Computed values

amorphous SiO₂ with 4.1 OH/nm², reaction [C4H12NSi]* + Ru(PhEt)(Et-chd) → [C4H12NSi]Ru(PhEt)* + Et-chd (Ru(PhEt)(Et-chd) = (1-ethyl-1,4-cyclohexadiene)(ethylbenzene)ruthenium) at a full inhibitor layer of bis(dimethylamino)dimethylsilane (bound by SiMe2(NMe2)2 + H* → SiC4H12N* + C2H7N; 2.1 per nm²), 1.45 nm² periodic slab model / rev-vdW-DF2//r2SCAN+rVV10 (remark: not checked against measurements; a spectator ligand has slipped on or left its metal; from a constrained structure, not a true saddle; one patch of a glass that a learned potential made; the slab has a lower form; the true top may be higher) / transition-state energy relative to the separated reactants 2.79 eV / energy barrier with respect to the adsorbed state 3.58 eV